Simulation summary

We ran hybrid DFT (HSE06) on monoclinic CsRbK4Cl6 (C2/m, monoclinic) and found that its mean bond length between the Cl site and its 6 nearest neighbours is 3.260 Å.